DFT results

HSE06-D3(BJ)//r2SCAN+rVV10 predicts that the etch step *NH2 + *NH → *N + NH3(g) (NH3 forming from NH2 and a neighbouring NH; once the site has reacted with 3 HCl) on uncovered GaN (101̄0) crystal face (in-plane cell area of 0.99 nm²) (remark: not checked against measurements; the initial surface may have a lower form) has a reaction energy ΔE with the products at infinite separation of 4.23 eV and a reaction energy (to the adsorbed products, before desorption) of 2.71 eV.

rev-vdW-DF2//r2SCAN+rVV10 gives the reaction O-[C3H9Si]* + Hf(OtBu)4 → O-Hf(OtBu)3* + [C3H9Si]OtBu (Hf(OtBu)4 = tetrakis(tert-butoxo)hafnium) at a full inhibitor layer of (dimethylamino)trimethylsilane (bound by SiMe3(NMe2) + H* → SiC3H9* + C2H7N; 2.5 per nm²), less one molecule per cell, on amorphous HfO2 with 6.7 OH per nm² (1.19 nm² cell) (remark: not checked against measurements; one patch of a glass that a learned potential made; the separated products may be too high) an energy of the separated products relative to the separated reactants of -0.31 eV.

optB88-vdW//r2SCAN+rVV10 gives the reaction MeSO3H → O3SMe* + H* (by O-H scission; MeSO3H = methanesulfonic acid) on bare (110) face of tungsten (supercell area of 1.13 nm²) (remark: not checked against measurements) a ΔE_rxn (separated reactants → adsorbed products, surface annealed) of -2.82 eV.

r2SCAN+rVV10//rev-vdW-DF2 gives AlHI₂(a) → AlI₂(a) + H(a) on the Al-terminated (001) face of θ-CuAl₂ (remark: this method puts whole depositions too far uphill) a surface reaction energy ΔE, each adsorbate in its own cell of 0.20 eV.

rev-vdW-DF2//r2SCAN+rVV10 predicts that the reaction H* + H* → H2(g) (recombinative desorption) at the two atoms of one dimer (Ge-H and Ge-H) on H-covered Si(001)-2×1, with its top two layers of Ge (surface supercell of 2.36 nm²) (remark: not checked against measurements; other bonds change too; the surface rearranged as it relaxed) has a ΔE_rxn (separated products) of 1.01 eV, a reaction energy, final state = products on the surface before desorption of 0.94 eV and an energy needed to release the adsorbed product into the gas phase of 0.07 eV.

RPBE//rev-vdW-DF2 gives the conversion of Mo(NH)Cl₂* and H* to Mo(NH)Cl* and HCl* on the mixed Mo–N termination of β-Mo₂N(001) (remark: this method puts whole depositions too far uphill) a surface reaction energy ΔE, each adsorbate in its own cell of 1.45 eV.

optB88-vdW//rev-vdW-DF2 gives the surface reaction CCHCHC(O)CHC_ads → CHCHC_ads + CCHCO_ads over Rh(111) (remark: not checked against measurements) a surface reaction energy ΔE, each adsorbate in its own cell of 0.14 eV.

optB88-vdW//rev-vdW-DF2 gives the elementary step SiHF* → SiF* + H* on the Ru/Si-terminated (110) surface of RuSi in the CsCl structure type (remark: not checked against measurements) a surface reaction energy ΔE, each adsorbate in its own cell of 0.10 eV.

rev-vdW-DF2 gives the reaction MoO2Br2* + Si* → MoO2Br* + SiBr* on Mo(321) (remark: this method puts whole depositions too far uphill) a surface reaction energy ΔE, each adsorbate in its own cell of 1.58 eV.

RPBE//rev-vdW-DF2 predicts that the reaction MoH2Cp2* + H* → MoH2(Cp)* + CpH* on Si-terminated tetragonal MoSi2(112) (remark: this method puts whole depositions too far uphill) has a surface reaction energy ΔE, each adsorbate in its own cell of -1.35 eV.

optB88-vdW//rev-vdW-DF2 gives the reaction cyclo[CH2CH2CH2CHCHCH]* → chd* + H* on Al-terminated Al3Ti(110) (chd: 1,3-cyclohexadiene) (remark: not checked against measurements) a surface reaction energy ΔE, each adsorbate in its own cell of 0.66 eV.

RPBE//rev-vdW-DF2 predicts that the CH₃ + O → CH₂ + OH reaction with all species adsorbed on Cu(111) (remark: not checked against measurements) has a surface reaction energy ΔE, each adsorbate in its own cell of 0.30 eV.